[PBEsol+SOC] Mg4Ce2PtCu (Amm2): electronic density of states near the Fermi level (within about 0.4 eV) = 2.384 states/eV per atom, maximum atom-resolved spin moment = 0.659 Bohr magnetons, maximum absolute site-resolved orbital moment m_orb = 0.799 Bohr magnetons
[BLYP] SnC (tin carbide) (R3̄m), point defect Sb_Sn, substitution level 1/14: electronic density of states near the Fermi level (within about 0.4 eV) = 0.224 states/eV per atom
[PBEsol] Nb5B2P (Fmmm), Bi substituting for P, 1 in 4: electronic density of states near the Fermi level (within about 0.4 eV) = 0.316 states/eV per atom
[r2SCAN+D3(BJ)-ATM] Cu8In3Sn (P3m1), neutral In-on-Cu antisite (site 1 of 4), 36-atom cell: electronic density of states near the Fermi level (within about 0.4 eV) = 0.248 states/eV per atom